Calculated properties

Compound; Case; Functional; Remark; Al 2p3/2 CLS relative to the substrate component [eV]
clean surface of Al₂O₃ in the amorphous phase; "surface Al atom (bonded to 5 O; 2.4 Å below the adsorbate-free surface's top heavy atom) beside intact adsorbed PH3, coverage 0.90 per nm²"; PBEsol ΔSCF on r²SCAN+rVV10 geometries; "its lab check passed, but had no case like this; one small patch, and a learned potential made the glass"; 0.25